{"formula": "Y₂TiCoSi₂", "sg": "P4̄m2", "xc": "r2SCAN", "lattice parameter along the a axis [Å]": 3.964, "lattice constant c [Å]": 7.253, "ρ [g/cm³]": 4.965, "average nearest-neighbour interatomic distance [Å]": 2.670}
{"formula": "K₂MgCl₂I₂", "sg": "I4/mmm", "case": "at 0.5 GPa", "xc": "G0W0+BSE", "median energy of optical excitations [eV]": 8.520}
{"formula": "Nb₂Ta₄Mo₃", "sg": "P3̄m1", "xc": "HSE06", "calculated bandgap [eV]": 0.00}
{"formula": "C₆H₄BBrO₂", "sg": "C2/c", "case": "ε_biax = -0.75% in the (001) plane", "xc": "HSE06+D3", "effective mass of electrons [m_0]": 1.50}